compound & symmetry & method & remark & highest zone-center phonon frequency [cm⁻¹] \\
\hline
Tl2SCl4IBr & I4mm & PBEsol & without LO-TO splitting & 330 \\